DFT results

subsurface interstitial O under the Si-terminated ZrSi2(021) surface (axes c < a < b, the most weakly bound atom of an adsorbed layer of 9.8 O atoms/nm² (6 per cell), with the others left on the surface, most stable site 2.58 to 5.16 Å deep) was studied in r2SCAN+rVV10 on rescaled rev-vdW-DF2 geometries (remark: the same calculation in rev-vdW-DF2 missed its lab check on pure metals), where its energy with respect to surface-adsorbed O equals 2.07 eV.